{"compound": "α-cristobalite SiO2(101) with 4.9 single silanols per nm²", "system": "C atom (in C6H16MoN3; bonded to 3 H and C; one of 3 alike) of the adsorbed product of the step O-Mo(NtBu)2(NMe2)* → O-Mo(NtBu)(NMe2)(NH)* + Me2C=CH2 (earlier: Mo(NtBu)2(NMe2)2 binds at O-H and loses NMe2 as HNMe2), coverage 0.61 per nm²", "method": "PBEsol ΔSCF on r²SCAN+rVV10 geometries", "remark": "its lab check passed, but had no case like this; the product may have lower forms", "core-level C 1s binding energy (from the vacuum level of the adsorbate-free surface, calibrated to one measured line) [eV]": 290.32}